First-principles data

[r2SCAN with HSE06 band edges] a-Al2O3 with a Pt3Si overlayer (remark: a learned potential made the glass; doubtful): φ_Bp = 3.32 eV